Calculated properties

PtY₈Zn₂ (C2/m) / r2SCAN / field gradient Vzz (Pt) 6.06 ×10²¹ V/m² / field gradient's asymmetry (Pt) 0.71
Al₅MgPt (P4/mmm) / r2SCAN / field gradient Vzz (Pt) 13.8 ×10²¹ V/m² / field gradient's asymmetry (Pt) 0.00
AuMnSn₂ (P3̄m1) / r2SCAN / field gradient Vzz (Au) -9.81 ×10²¹ V/m² / field gradient's asymmetry (Au) 0.00
LaNb2Ir2 (I4/mmm) / r2SCAN / field gradient Vzz (Ir) -22.1 ×10²¹ V/m² / field gradient's asymmetry (Ir) 0.00 / quadrupole coupling size (Ir) 435 MHz / highest NQR line (Ir) 218 MHz
IrNiZn₂ (P4/mmm) / r2SCAN / field gradient Vzz (Ir) -1.50 ×10²¹ V/m² / field gradient's asymmetry (Ir) 0.00
BaYAuTe2Se (Cmcm) / r2SCAN+rVV10 / field gradient Vzz (Au) -5.19 ×10²¹ V/m² / field gradient's asymmetry (Au) 0.48 / quadrupole coupling size (Au) 68.6 MHz / highest NQR line (Au) 35.6 MHz
B₃Ir₃Pt (R3̄) / r2SCAN / field gradient Vzz (Ir) 13.3 ×10²¹ V/m² / field gradient's asymmetry (Ir) 0.61 / quadrupole coupling size (Ir) 263 MHz / highest NQR line (Ir) 140 MHz / field gradient Vzz (Pt) 0.52 ×10²¹ V/m² / field gradient's asymmetry (Pt) 0.00
FePt₂Ta (P4/mmm) / r2SCAN / field gradient Vzz (Pt) -3.31 ×10²¹ V/m² / field gradient's asymmetry (Pt) 0.73
HgSbAs (R3m) / r2SCAN+rVV10 / field gradient Vzz (Hg) -4.57 ×10²¹ V/m² / field gradient's asymmetry (Hg) 0.00 / quadrupole coupling size (Hg) 42.8 MHz / highest NQR line (Hg) 21.4 MHz
CrMnO₆Sr₂ (Fm3̄m) / r2SCAN+U / field gradient Vzz (Sr) 0.78 ×10²¹ V/m² / field gradient's asymmetry (Sr) 0.00 / quadrupole coupling size (Sr) 5.73 MHz / highest NQR line (Sr) 0.955 MHz / field gradient Vzz (Mn) 0.00 ×10²¹ V/m² / field gradient Vzz (Cr) 7.01 ×10²¹ V/m²
AuPtYZn (R3m) / r2SCAN / field gradient Vzz (Pt) 20.2 ×10²¹ V/m² / field gradient's asymmetry (Pt) 0.00 / field gradient Vzz (Au) 17.2 ×10²¹ V/m² / field gradient's asymmetry (Au) 0.00
Sc4IrPt5 (C2/m) / r2SCAN / field gradient Vzz (Ir) -26.6 ×10²¹ V/m² / field gradient's asymmetry (Ir) 0.14 / quadrupole coupling size (Ir) 525 MHz / highest NQR line (Ir) 263 MHz
Y3Pt2Ag (Cmmm) / r2SCAN / field gradient Vzz (Pt) -4.28 ×10²¹ V/m² / field gradient's asymmetry (Pt) 0.55
LaEuPt2 (Amm2) / r2SCAN / field gradient Vzz (Eu) 1.12 ×10²¹ V/m² / field gradient's asymmetry (Eu) 0.64
BaGe₄In₂Ir₄ (I4̄2m) / r2SCAN / field gradient Vzz (Ir) -16.1 ×10²¹ V/m² / field gradient's asymmetry (Ir) 0.16
Al₃Mg₃PtSi₂ (P6̄2m) / r2SCAN / field gradient Vzz (Si) -0.41 ×10²¹ V/m²